Computed values

1T-titanium disulphide in P-3m1 (+2% uniaxial strain along [11-20], other dimensions held) was studied in rVV10, where its lowest optical phonon at the zone centre (negative if imaginary) equals 83.78 cm⁻¹.